When rhombohedral LiAlSn2O6 [R3] (biaxially strained by +1.2% in the (0001) plane) is calculated with HSE06@PBE, the calculated bandgap energy is 4.04 eV.